First-principles data

ZrGe2S2Se4 (C2) was studied in rVV10 (remark: without LO-TO splitting), where its highest optical phonon frequency at Γ equals 317 cm-1.
Within PBEsol, InGaAl2O6 (R-3) (remark: doubtful) is found to have a hole eff. mass (directional harmonic avg.) of 1.927 mₑ.
BaAuZn2Sn (I4mm) was studied in HISS, where its theoretical band gap equals 0.00 eV.
AgHg2AlSe4 (I-42m) was studied in CAM-B3LYP, where its theoretical band gap equals 3.31 eV.